Computed values

## spinel MgRh2O4 in No. 227
DFT (PBEsol) results
effective mass of electrons: 0.57 m0

## cubic BAs in No. 216, (001)-plane biaxial strain: +1%
PBE+D4 results
effective mass of electrons: 0.30 m0

## GaAl2P2As in No. 119
DFT (PBE) results
remark: doubtful
effective mass of electrons: 0.36 m0

## c-BP, +1.5% biaxial strain in (110), no Poisson relaxation
DFT (PBE) results
effective mass of electrons: 0.32 m0
lab value: unstrained BP (zincblende, F-43m): electron mass = 0.67 m_e (300 K)

## GaAlN2 in No. 156, lattice fixed to that of InAlN2
DFT (PBEsol) results
effective mass of electrons: 0.15 m0

## zinc-blende InP in F-43m, +2.4% uniaxial strain along [110], other dimensions held
TPSS results
effective mass of electrons: 0.04 m0
lab value: unstrained InP (zincblende, F-43m): electron mass = 0.077 m_e (300 K)

## InAlN2 in No. 160
r²SCAN+D4 results
effective mass of electrons: 0.16 m0

## AlB2N3 in No. 119, (001)-plane biaxial strain: +1.6%
PBE+D3(BJ) results
effective mass of electrons: 0.39 m0

## PbS in No. 194
SCAN results
effective mass of electrons: 0.29 m0
lab value: PbS (Fm-3m): electron mass = 0.1 m_e

## ZnSe, (001)-plane biaxial strain: +1.5%
PW91 results
effective mass of electrons: 0.09 m0
lab value: unstrained ZnSe (zincblende, F-43m): electron mass = 0.14 m_e

## zinc blende ZnS
rSCAN results
effective mass of electrons: 0.20 m0
lab value: electron mass = 0.34 m_e (zincblende, average mass at zone centre)

## K3AuO in Pm-3m, -1.5% biaxial strain in the (001) plane
DFT (PBEsol) results
remark: doubtful
effective mass of electrons: 0.33 m0

## GeSiC2 in No. 187, under uniaxial strain of -1% in the [1-100] direction
PBE+D3 results
effective mass of electrons: 0.50 m0

## K4BeSb2 in No. 166
DFT (PBEsol) results
effective mass of electrons: 0.25 m0

## MgZnSe2 in No. 156, (0001)-plane biaxial strain: -1%
DFT (PBEsol) results
effective mass of electrons: 0.13 m0

## InGaN2 in R-3m
DFT-LDA results
effective mass of electrons: 0.28 m0